{"formula": "H/Si0.5Ge0.5(100)-(2×1) (two H per dimer, one on each atom)", "case": "SiH4 adsorbed, 1.22 nm² surface unit cell", "xc": "ωB97M-V//r²SCAN+rVV10", "remark": "not checked against measurements; one random arrangement of the alloy", "molecular adsorption energy (negative if bound) [eV]": -0.28}
{"formula": "an isolated pair of neutral C and Pb atoms", "case": "lowest electronic state found, relative to the separate atoms", "xc": "scalar-relativistic MP2", "remark": "not checked against measurements", "pair potential V(r) at r = 0.7 Å [eV]": 264.8}
{"formula": "Ga-substituted polar orthorhombic Hf0.5Zr0.5O2 with Ga on 6.25% of cation sites and 1.56% of the O sites vacant to compensate it", "case": "(001)-oriented film, ε = -3% (biaxial), one Hf15Zr15Ga2O63 special quasirandom structure, monodomain, x1 along the long cell axis, x3 along P referenced to fluorite", "xc": "DFT (LDA)", "remark": "not checked against measurements; functionals disagree widely", "e33 [C/m2]": -0.23}
{"formula": "an O vacancy with added H near the interface of HfO2 on Si(001)", "case": "0.3 Å into the amorphous HfO2 from interface 1, the upper (001) face of Si against HfO2", "xc": "DFT-r2SCAN", "remark": "one site in one model; the defect moves or rebonds away from this site; a nearby site is lower; the passivant doesn't stay bonded at the defect; its depth differs with its charge; not checked against measurements", "binding energy (positive if bound) relative to interstitial H 6.9 Å into the amorphous HfO2 (Fermi level at the CBM of Si) [eV]": 0.41}
{"formula": "gaseous TiBr4", "case": "name: titanium tetrabromide", "xc": "PBE0-D3(BJ)//ωB97X-D3(BJ)", "vertical IP [eV]": 10.33}
{"formula": "nitrogen-on-oxygen substitutional defect in amorphous indium-gallium-zinc oxide (In:Ga:Zn molar ratio of 10:1:1)", "case": "O site, d(O–In) = 2.08, 2.11, 2.52 Å and d(O–Zn) = 2.09 Å in the defect-free structure", "xc": "DFT-r2SCAN", "remark": "a learned potential made the glass; not checked against measurements, and a related check on crystals missed; the RPA puts such levels lower in energy; one site in one model; may include the glass's own relaxation", "(+/-) defect level below the bottom of the conduction band [eV]": 0.21}
{"formula": "thermal ALD recipe for PtSi (pulse order: PtF6, SiH4, H2) on PtSi(011) with Si surface termination (b < a < c cell)", "case": "doses: 10 Pa for 2 s then 100 Pa for 10 s then 100 Pa for 10 s, with 5 s purges", "xc": "a mean-field microkinetic model on optB88-vdW//rev-vdW-DF2 (worse than guessing on published processes)", "remark": "this model missed its lab check; some by-products' volatility is assumed; saturation is unsure, as dense layers rebuild the surface; self-limited growth; the amount may depend on the film's assumed reach", "net Pt growth per cycle at 200 °C [atoms/nm²]": 1.6, "net Si growth per cycle at 200 °C [atoms/nm²]": 1.4, "net Pt growth per cycle at 300 °C [atoms/nm²]": 7.2, "net Si growth per cycle at 300 °C [atoms/nm²]": 7.2, "net Pt growth per cycle at 400 °C [atoms/nm²]": 8.6, "net Si growth per cycle at 400 °C [atoms/nm²]": 8.6}
{"formula": "m-ZrO2", "case": "Os substituting for Zr, ground-state structure at each charge state q", "xc": "DFT-r2SCAN", "remark": "not checked against measurements", "V_rel (q = 0) [Å^3]": -0.8}
{"formula": "one Pd atom on a free-standing octahedral (1T) HfSe2 monolayer missing one Se atom from its upper face", "xc": "r²SCAN+rVV10", "remark": "this method missed its lab check", "E_b at the lowest-energy site, relative to the free atom (positive = bound) [eV]": 5.40, "E_TS (through-sheet penetration, free atom = 0) [eV]": -3.40, "energy relative to bulk Pd at its deepest site [eV]": -0.96, "saddle-point energy for Pd permeation through the sheet, relative to bulk Pd [eV]": 1.04, "most favourable site energy, adatom on the perfect sheet taken as zero [eV]": -1.79, "energy change from an adatom on the pristine sheet to the transition state for crossing the sheet [eV]": 0.21}
{"formula": "GaN(0001) with Ga on-top site coverages θ(NH2) = 0.75 and θ(NH3) = 0.25", "case": "band of the N-H stretch of hydrogen-bonded NH3 bonded to Ga (mixed with the N-H stretch of hydrogen-bonded NH2 bonded to Ga; the highest in wavenumber of 3 such; 3 modes per cell), 1.0 nm² supercell", "xc": "r²SCAN+rVV10", "remark": "the slab has an unscreened polarization field", "mean bond length ⟨r⟩ of the stretching bonds [Å]": 1.024, "Cartesian interatomic force constant along the bond [eV/Å²]": 37.0, "band composition (share of the assigned motion) [%]": 77, "hydrogen-to-nitrogen distance in the hydrogen bond [Å]": 2.14}
{"formula": "gas-phase dissociative ionization e⁻ + TiCl4(PMe3) → TiCl3(PMe3)⁺ + Cl + 2 e⁻", "xc": "B2GP-PLYP-D3(BJ)//ωB97X-D3(BJ)", "remark": "not checked against measurements", "thermochemical threshold E_th(0 K) [eV]": 10.09}
{"formula": "Cl solute atom in the Σ9 (221)/[1-10] symmetric tilt GB of face-centred cubic Ir", "case": "A = 0.89 nm² per solute", "xc": "DFT-r2SCAN", "remark": "not checked against measurements", "energy change on moving the solute from a substitutional site in bulk Ir to its most stable site on either fracture surface [eV]": -6.83}
{"formula": "antipolar orthorhombic (Pbca) ZrO2 with La on 12.5% of the cation sites and compensating vacancies on 3.12% of the O sites, with the dopants filling adjacent cation planes in turn, normal to the polar phase's c axis", "case": "Zr28La4O62 cell at its equilibrium lattice parameters", "xc": "r²SCAN+rVV10", "remark": "the antipolar phase is strongly distorted", "Bader charge of La (average) [e]": 2.15, "Bader charge of Zr (average) [e]": 2.68, "Bader charge of O (average) [e]": -1.35}
{"formula": "clean TiN(100) surface", "case": "reaction [C3H7O]* + Ru(EtCp)2 → EtCp* + [C3H7O]Ru(EtCp) (Ru(EtCp)2 = bis(ethylcyclopentadienyl)ruthenium) at a full inhibitor layer of isopropanol (bound by iPrOH → C3H7O* + ½ H2; 5.0 per nm²), 1.78 nm² surface unit cell, gas-phase pressure of 10 Pa", "xc": "transition-state theory on rev-vdW-DF2//r²SCAN+rVV10", "remark": "not checked against measurements; from a constrained structure, not a true saddle; its electronic state is in doubt; with estimated vibrations", "Arrhenius activation energy referenced to the adsorbed state at 250 °C [eV]": 8.91, "log10 of the first-order rate constant for reaction of the adsorbed species, in s⁻¹, at 250 °C": -72.3}
{"formula": "amorphous HfO2 with 6.7 OH/nm²", "case": "(cyclopentadienyl)tris(dimethylamido)hafnium adsorbed on a full inhibitor layer of 3-hexyne (bound by hexyne + H* → C6H11*; 2.5 per nm²), 1.19 nm² surface unit cell", "xc": "rev-vdW-DF2//r²SCAN+rVV10", "remark": "not checked against measurements; one patch of a glass that a learned potential made", "molecular adsorption energy (negative if bound) [eV]": -0.69}
{"formula": "deprotonation of [NbO(C3H2O4)(OH)(H2O)2] to [NbO(C3H2O4)(OH)2(H2O)]⁻ and H⁺ in aqueous solution", "case": "ligand, in any protonation state: malonate", "xc": "PBE0-D3(BJ)/SMD//B3LYP-D4 with no outer waters and a literature proton hydration energy", "remark": "the same calculation in ωB97M-V/SMD missed its lab check; the method's mean absolute error on like measurements is 4.1 log units", "acidity constant pK_a at 25 °C": -0.4}
{"formula": "gaseous Se(SiH3)⁺", "case": "cation of: (silyl)selenium", "xc": "ωB97M-V//ωB97X-D3(BJ)", "multiplicity of the electronic ground state": 3}
{"formula": "Si(111), with one H on each top Si atom", "case": "band of the Si-H stretch of SiH bonded to three Si (5 modes per cell) at the reacting site before the step Si-H* + SiMe3(NMe2) → Si-SiMe3* + HNMe2, 1.2 nm² cell", "xc": "DFT-PBEsol", "intensity-weighted band center in the harmonic approximation [cm⁻¹]": 2090}
{"formula": "SiOC(CH3)(CHC(CH3)(O)) adsorbed on Si-terminated MnP-type RhSi(011) (axes b < a < c)", "xc": "rev-vdW-DF2", "shortest O–Si bond length between adsorbate and surface [Å]": 1.69, "shortest C–Si bond length between adsorbate and surface [Å]": 1.97, "shortest Si–Rh bond length between adsorbate and surface [Å]": 2.29, "minimum Si(ads)-Si(surf) bond distance [Å]": 2.90, "maximum C-C bond length within the adsorbate [Å]": 1.52, "longest C-O bond length in the adsorbate [Å]": 1.48}
{"formula": "tetragonal Hf0.5Zr0.5O2 (P42/nmc) whose cation sites are 6.25% Y and 6.25% Gd and whose O sites are 3.12% vacant for charge compensation", "case": "zero stress, one Hf14Zr14Y2Gd2O62 special quasirandom structure (SQS)", "xc": "DFT (LDA)", "remark": "not checked against measurements; the tetragonal cell is distorted, and is tetragonal only on average; nearer to cubic than to tetragonal", "average high-frequency dielectric constant ε_∞": 5.24}
{"formula": "gas-phase reaction Ti(tBu)4 → Ti(tBu)3 + tBu", "xc": "a collision-limit estimate on ωB97M(2)//PBE0-D3(BJ)", "remark": "not checked against measurements", "upper-bound log10 k(p→∞) at 200 °C, with k in s⁻¹": -1.1, "upper-bound log10 k(p→∞) at 300 °C, with k in s⁻¹": 2.8, "upper-bound log10 k(p→∞) at 400 °C, with k in s⁻¹": 5.5}
{"formula": "gas-phase ion-pair formation e⁻ + Pd(allyl)(OH) → Pd(allyl)⁺ + OH⁻ + e⁻", "xc": "PBE0-D3(BJ)//ωB97X-D3(BJ)", "remark": "not checked against measurements", "thermochemical threshold E_th(0 K) [eV]": 8.07}
{"formula": "aqueous [Cu(CH2N5)2(H2O)3]", "case": "square pyramidal, doublet, ligand bound by 2 ring N; ligand, in any protonation state: 5-aminotetrazolate", "xc": "ωB97M-V/SMD//B3LYP-D4 with 12 explicit outer waters", "Σq_IAO(outer H2O) [e]": -0.09}
{"formula": "gaseous AlMe3(AsH3)", "xc": "PBE0-D3(BJ)", "electric dipole moment [D]": 2.91, "E(HOMO) [eV]": -7.14, "calculated E_gap (HOMO-LUMO) [eV]": 6.45, "zero-point vibrational energy [kJ mol⁻¹]": 341.6, "S⦵(298 K) [J/(mol K)]": 439, "harmonic frequency of the strongest IR band [cm⁻¹]": 701}